Calculated properties

Crystal, Space group, Theory, Bulk elastic modulus [GPa]
F₈RaSr₃, "Pm-3m, No. 221", r2SCAN, 68
As₆BiK₃Se₁₂, "P-3, No. 147", r2SCAN+rVV10, 19
IrLaSn, "P-62m, No. 189", r2SCAN, 112
Ca2SeS, P4/nmm, r2SCAN, 56
Ti3Ni4Zn, R-3m, r2SCAN, 171
B₆Ba₃Ge₂O₁₆, "P-1, No. 2", r2SCAN, 80
inverse weberite MnVF₅·2H₂O, -, r2SCAN+U, 57
ZrTiPdAg, P4mm, r2SCAN, 125
SrCo2Ga5, Immm, r2SCAN, 64
Ge₄IrRu₃Y₂, "P-4m2, No. 115", r2SCAN, 151
NbRu₄Sn₃, "I4/mmm, No. 139", r2SCAN, 210
Au₂IrSn₄, "C2/m, No. 12", r2SCAN, 94
rock salt AmSb, -, r2SCAN+rVV10, 50
FeGeMn, "Pnma, No. 62", r2SCAN, 110
Hf₃S₈Ti, "R-3m, No. 166", r2SCAN+rVV10, 38
Hf2TiN3, I4/mmm, r2SCAN, 276
Au₄Ca₃Si₂, "C2/m, No. 12", r2SCAN, 68
Cl₇KMo₂O₂, "C2/c, No. 15", r2SCAN+U+rVV10, 14
Fe₁₁SiY, "C2/m, No. 12", r2SCAN, 133
Ca4S3, R-3m, r2SCAN+rVV10, 48
La4Bi2S9, Pnma, r2SCAN+rVV10, 74
GaLa₂Si₃, "Imm2, No. 44", r2SCAN, 80
Ni₃Y₇, "P6₃mc, No. 186", r2SCAN, 55
Ni₇Ti₆, "R-3m, No. 166", r2SCAN, 179
Ta₆W, "C2/m, No. 12", r2SCAN, 214
C₁₄H₈Cl₂O₂, "P2/c, No. 13", r2SCAN+rVV10, 13
Au₈Cu₄Y, "I4/mmm, No. 139", r2SCAN, 136
F₆MnMo, "P-1, No. 2", r2SCAN+U, 17
CoFe₂Ni₃, "Cmmm, No. 65", r2SCAN, 202
Ga₆RhSr, "P4/mmm, No. 123", r2SCAN, 78
BiMg₂, "I4/mmm, No. 139", r2SCAN, 43
leucophanite (BeCaFNaO₆Si₂), -, r2SCAN, 102